First-principles data

With HSE06 + Boltzmann transport with a constant mean free path, we obtain for LaRh (Cmcm) (r2SCAN structure, axes a < c < b) (remark: the same calculation in r2SCAN missed its lab check) an apparent carrier density from the size of the mean Hall coefficient at 295 K of 1.14 ×10²² cm⁻³ and a Hall mobility at 295 K per nm of mean free path of 1.86 cm²/(V s).
With r2SCAN + Boltzmann transport with a constant mean free path, we obtain for calcium subnitride (R-3m) (r2SCAN structure) (remark: this method missed its lab check; without dispersion, so weakly bound layers or chains may lie too far apart; so anisotropic that a polycrystal's value can lie far from the mean) an apparent carrier density from the size of the mean Hall coefficient at 295 K of 2.04 ×10²² cm⁻³ and a Hall mobility at 295 K per nm of mean free path of 0.940 cm²/(V s).
Calculations on Sr3Ge2N2 (P21/m) (r2SCAN structure, axes b < a < c) with LAK + Boltzmann transport with a constant mean free path (remark: the same calculation in r2SCAN missed its lab check; so anisotropic that a polycrystal's value can lie far from the mean; numerically unsure, as it hardly conducts in one direction) yield an apparent carrier density from the size of the mean Hall coefficient at 295 K of 1.99 ×10²² cm⁻³.
Calculations on Li2BaMg2Ge2 (R-3m) (r2SCAN structure) with r2SCAN + Boltzmann transport with a constant mean free path (remark: this method missed its lab check; its Fermi surface is small, so slight doping could change this greatly; the bands' parts of the mean Hall coefficient nearly cancel, so unequal scattering could change even its sign) yield an apparent carrier density from the size of the mean Hall coefficient at 295 K of 0.104 ×10²² cm⁻³ and a Hall mobility at 295 K per nm of mean free path of 1.97 cm²/(V s).
With HSE06 + Boltzmann transport with a constant mean free path, we obtain for hcp caesium (r2SCAN structure) (remark: the same calculation in r2SCAN missed its lab check) an apparent carrier density from the size of the mean Hall coefficient at 295 K of 0.936 ×10²² cm⁻³ and a Hall mobility at 295 K per nm of mean free path of 2.08 cm²/(V s).
Calculations on Os2Al3 (I4/mmm) (r2SCAN structure) with LAK + Boltzmann transport with a constant mean free path (remark: the same calculation in r2SCAN missed its lab check; so anisotropic that a polycrystal's value can lie far from the mean) yield an apparent carrier density from the size of the mean Hall coefficient at 295 K of 2.03 ×10²² cm⁻³ and a Hall mobility at 295 K per nm of mean free path of 1.92 cm²/(V s).
Calculations on zirconium monoarsenide (Fm-3m) (r2SCAN structure) with r2SCAN + Boltzmann transport with a constant mean free path (remark: this method missed its lab check; the lattice has imaginary phonons at 295 K in one or more functionals) yield an apparent carrier density from the size of the mean Hall coefficient at 295 K of 3.15 ×10²² cm⁻³ and a Hall mobility at 295 K per nm of mean free path of 1.93 cm²/(V s).
With PBEsol + Boltzmann transport with a constant mean free path, we obtain for Y5Ir3 (P6_3/mcm) (r2SCAN structure) (remark: the same calculation in r2SCAN missed its lab check; the structure isn't fully relaxed; the mean Hall coefficient's sign depends on the scattering that is assumed) an apparent carrier density from the size of the mean Hall coefficient at 295 K of 1.68 ×10²² cm⁻³ and a Hall mobility at 295 K per nm of mean free path of 1.23 cm²/(V s).
Calculations on TlCu4S3 (P4/mmm) (r2SCAN structure) with HSE06 + Boltzmann transport with a constant mean free path (remark: the same calculation in r2SCAN missed its lab check; so anisotropic that a polycrystal's value can lie far from the mean) yield an apparent carrier density from the size of the mean Hall coefficient at 295 K of 0.993 ×10²² cm⁻³ and a Hall mobility at 295 K per nm of mean free path of 2.15 cm²/(V s).
Calculations on Zr2Ni7 (C2/m) (r2SCAN structure, axes a < c < b) with LAK + Boltzmann transport with a constant mean free path (remark: the same calculation in r2SCAN missed its lab check) yield an apparent carrier density from the size of the mean Hall coefficient at 295 K of 5.36 ×10²² cm⁻³ and a Hall mobility at 295 K per nm of mean free path of 0.902 cm²/(V s).
With LAK + Boltzmann transport with a constant mean free path, we obtain for ZrCuSiP (P4/nmm) (r2SCAN structure) (remark: the same calculation in r2SCAN missed its lab check; so anisotropic that a polycrystal's value can lie far from the mean) an apparent carrier density from the size of the mean Hall coefficient at 295 K of 0.753 ×10²² cm⁻³ and a Hall mobility at 295 K per nm of mean free path of 2.58 cm²/(V s).
Calculations on LaPd2Sb2 (P4/nmm) (r2SCAN structure) with PBEsol + Boltzmann transport with a constant mean free path (remark: the same calculation in r2SCAN missed its lab check) yield an apparent carrier density from the size of the mean Hall coefficient at 295 K of 4.56 ×10²² cm⁻³ and a Hall mobility at 295 K per nm of mean free path of 0.630 cm²/(V s).
Calculations on HfPtAl (P-62c) (r2SCAN structure) with LAK + Boltzmann transport with a constant mean free path (remark: the same calculation in r2SCAN missed its lab check; so anisotropic that a polycrystal's value can lie far from the mean) yield an apparent carrier density from the size of the mean Hall coefficient at 295 K of 0.621 ×10²² cm⁻³ and a Hall mobility at 295 K per nm of mean free path of 3.53 cm²/(V s).
With r2SCAN + Boltzmann transport with a constant mean free path, we obtain for CsCu4Se3 (P4/mmm) (r2SCAN structure) (remark: this method missed its lab check; so anisotropic that a polycrystal's value can lie far from the mean) an apparent carrier density from the size of the mean Hall coefficient at 295 K of 0.618 ×10²² cm⁻³ and a Hall mobility at 295 K per nm of mean free path of 3.05 cm²/(V s).
With LAK + Boltzmann transport with a constant mean free path, we obtain for Zr5InPb3 (P63/mcm) (r2SCAN structure) (remark: the same calculation in r2SCAN missed its lab check; so anisotropic that a polycrystal's value can lie far from the mean) an apparent carrier density from the size of the mean Hall coefficient at 295 K of 1.78 ×10²² cm⁻³ and a Hall mobility at 295 K per nm of mean free path of 1.42 cm²/(V s).
With PBEsol + Boltzmann transport with a constant mean free path, we obtain for ScRu3C (Pm-3m) (r2SCAN structure) (remark: the same calculation in r2SCAN missed its lab check) an apparent carrier density from the size of the mean Hall coefficient at 295 K of 2.04 ×10²² cm⁻³ and a Hall mobility at 295 K per nm of mean free path of 2.48 cm²/(V s).
Calculations on L21 Cu2ZrAl (r2SCAN structure) with HSE06 + Boltzmann transport with a constant mean free path (remark: the same calculation in r2SCAN missed its lab check) yield an apparent carrier density from the size of the mean Hall coefficient at 295 K of 3.41 ×10²² cm⁻³ and a Hall mobility at 295 K per nm of mean free path of 1.47 cm²/(V s).
With LAK + Boltzmann transport with a constant mean free path, we obtain for CaPtAs (I4_1md) (r2SCAN structure) (remark: the same calculation in r2SCAN missed its lab check; so anisotropic that a polycrystal's value can lie far from the mean) an apparent carrier density from the size of the mean Hall coefficient at 295 K of 1.72 ×10²² cm⁻³ and a Hall mobility at 295 K per nm of mean free path of 1.49 cm²/(V s).
Calculations on AgCuO2 (C2/m) (r2SCAN structure, axes b < c < a) with r2SCAN + Boltzmann transport with a constant mean free path (remark: this method missed its lab check; its Fermi surface is small, so slight doping could change this greatly; it has a gap, or nearly one, in some functional, so may be no metal; the lattice has imaginary phonons at 295 K in one or more functionals; the bands' parts of the mean Hall coefficient nearly cancel, so unequal scattering could change even its sign; so anisotropic that a polycrystal's value can lie far from the mean) yield an apparent carrier density from the size of the mean Hall coefficient at 295 K of 0.288 ×10²² cm⁻³ and a Hall mobility at 295 K per nm of mean free path of 1.27 cm²/(V s).
With r2SCAN + Boltzmann transport with a constant mean free path, we obtain for NiRhP (P4/nmm) (r2SCAN structure) (remark: this method missed its lab check; the bands' parts of the mean Hall coefficient nearly cancel, so unequal scattering could change even its sign) an apparent carrier density from the size of the mean Hall coefficient at 295 K of 5.30 ×10²² cm⁻³ and a Hall mobility at 295 K per nm of mean free path of 0.377 cm²/(V s).
Calculations on Pt2Te3 (R-3m) (r2SCAN structure) with r2SCAN+SOC + Boltzmann transport with a constant mean free path (remark: the same calculation in r2SCAN missed its lab check; without dispersion, so weakly bound layers or chains may lie too far apart; so anisotropic that a polycrystal's value can lie far from the mean) yield an apparent carrier density from the size of the mean Hall coefficient at 295 K of 0.855 ×10²² cm⁻³ and a Hall mobility at 295 K per nm of mean free path of 2.28 cm²/(V s).
With PBEsol + Boltzmann transport with a constant mean free path, we obtain for dihafnium sulfide (P6_3/mmc) (r2SCAN structure) (remark: the same calculation in r2SCAN missed its lab check) an apparent carrier density from the size of the mean Hall coefficient at 295 K of 0.658 ×10²² cm⁻³ and a Hall mobility at 295 K per nm of mean free path of 4.15 cm²/(V s).
With r2SCAN+SOC + Boltzmann transport with a constant mean free path, we obtain for ScNi4Sn (F-43m) (r2SCAN structure) (remark: the same calculation in r2SCAN missed its lab check) an apparent carrier density from the size of the mean Hall coefficient at 295 K of 13.4 ×10²² cm⁻³ and a Hall mobility at 295 K per nm of mean free path of 0.310 cm²/(V s).
With PBEsol + Boltzmann transport with a constant mean free path, we obtain for Pd3Bi (Pmma) (r2SCAN structure, axes c < b < a) (remark: the same calculation in r2SCAN missed its lab check) an apparent carrier density from the size of the mean Hall coefficient at 295 K of 3.40 ×10²² cm⁻³ and a Hall mobility at 295 K per nm of mean free path of 0.909 cm²/(V s).